DFT (r2SCAN) run on amorphous phase of InGaZnO4 (270 K/ps quench), In atom (bonded to 5 O; 3.07 Å from the defect) at an O vacancy holding two H (charge +2; as one H on metal and a hydroxyl; the missing O was bonded to 1 In, 1 Ga and 2 Zn; nearest metals Ga at 1.8 Å, Zn at 2.1 Å, In at 2.3 Å, Zn at 2.5 Å and Zn at 3.3 Å) (remark: not checked against measurements; a learned potential made the glass; without the cell's charged background, about 0.2 eV higher per unit of positive charge; with the core hole its sign may differ) finished: initial-state contribution to the In 1s binding energy shift from the average over In atoms in the defect-free film = -0.01 eV, initial-state ΔBE(In 1s) vs. the same atom without the defect = 0.01 eV